AlGaAs2(100) [zincblende (110)] on a BaCu4S3(011) substrate; r2SCAN+rVV10 with HSE06 band edges; VBO (film relative to the substrate): -0.231 eV; CBO (film relative to the substrate): 0.653 eV
film of Zr2Si on Si(001); r²SCAN; specific interfacial energy: 0.677 J/m^2
(201) TiNb3C4 surface [No. 65]; r²SCAN; E_surf: 1.63 J/m^2
TiW(111) [bcc (111)]/CaMg2Sb2(0001) junction; r2SCAN+rVV10 (remark: this method failed a lab check: work of separation); W_sep: 2.75 J/m^2
F-43m BN(110) on P63mc AlN(11-20); r2SCAN+rVV10 with HSE06 band edges; VBO (film relative to the substrate): 0.0570 eV; CBO (film relative to the substrate): 0.205 eV
NaScO2(10-14)/Ge(100) junction; r2SCAN+rVV10; W_sep: 0.668 J/m^2; minimum interfacial distance: 1.91 Å; interface dipole: -1.72 eV
Pd2Si(0001)/RhSi(111) junction; r2SCAN+rVV10; W_sep: 4.19 J/m^2; minimum interfacial distance: 2.41 Å; work function difference (film minus the substrate): -0.332 eV
ThNiSn(110)/Cu3NbSe4(110) junction; r2SCAN+rVV10; W_sep: 1.51 J/m^2; minimum interfacial distance: 2.47 Å; interface dipole: -1.91 eV
rhombohedral GeTe(11-20) on a TiS2(0001) substrate; r2SCAN+rVV10 with HSE06 band edges; VBO (film relative to the substrate): 0.470 eV; CBO (film relative to the substrate): 0.561 eV
F-43m BAs(110) on I-42m Cu2CdGeSe4(001); r2SCAN+rVV10; W_sep: 0.382 J/m^2; minimum interfacial distance: 2.18 Å; interface dipole: -0.0832 eV
R-3m Ca2AsI(0001) on I4/mmm Ba2ZrS4(101); r2SCAN+rVV10 with HSE06 band edges; VBO (film relative to the substrate): 1.29 eV; CBO (film relative to the substrate): 2.03 eV
InGaO3(0001)/YOF(0001) junction; r2SCAN+rVV10; W_sep: 0.992 J/m^2; minimum interfacial distance: 1.85 Å; interface dipole: -0.0448 eV